[r2SCAN meta-GGA] Na₂ZnSiO₄ (sodium zinc orthosilicate) (No. 7), +2.4% equibiaxial strain in (001), other strain components zero (remark: doubtful): hole effective mass (harmonic mean over directions) = 4.671 m₀, elastic strain energy = 6.972 meV per atom
[DFT (PBEsol)] Pb₂ZrSnSe₆ (No. 8): hole effective mass (harmonic mean over directions) = 0.789 m₀
[r2SCAN meta-GGA] LaLuScAlO₆ (No. 146): hole effective mass (harmonic mean over directions) = 1.438 m₀
[PBE+D3] ZnCdSi₂O₆ (No. 8), +1.5% equibiaxial strain in (010), other strain components zero (remark: doubtful): hole effective mass (harmonic mean over directions) = 0.850 m₀
[DFT (PBE)] SrZn₃O₄ (No. 166): hole effective mass (harmonic mean over directions) = 1.176 m₀
[DFT (PBE)] LiNiO6Cl (P312), -1% biaxial strain in the (11-20) plane (remark: doubtful): hole effective mass (harmonic mean over directions) = 4.243 m₀
[BLYP] Sn2GeSeTe2 (P-3m1) (remark: doubtful): hole effective mass (harmonic mean over directions) = 0.085 m₀
[DFT (PBEsol)] Na₂GeO₃ (sodium germanate) (No. 36), (001)-plane biaxial strain: +1.5%: hole effective mass (harmonic mean over directions) = 3.279 m₀, elastic strain energy = 2.192 meV per atom, avg. in-plane stress (+ = tension) = 1.694 GPa
[DFT (PBE)] Ca3SO6 (Cmcm), at 2 GPa (remark: doubtful): hole effective mass (harmonic mean over directions) = 1.499 m₀
[RPBE] rock-salt rubidium chloride (No. 225): hole effective mass (harmonic mean over directions) = 2.344 m₀
[DFT (PBE)] La₃NbO₇ (No. 63), -4.5% strain along [100], no Poisson relaxation: hole effective mass (harmonic mean over directions) = 2.564 m₀, stress along the uniaxial loading direction (positive for tension) = -11.64 GPa
[r2SCAN meta-GGA] marcasite iron(II) disulfide (No. 58), [001] axis strained uniaxially by -0.8%: hole effective mass (harmonic mean over directions) = 0.789 m₀, elastic strain energy = 0.894 meV per atom, stress along the uniaxial loading direction (positive for tension) = -2.251 GPa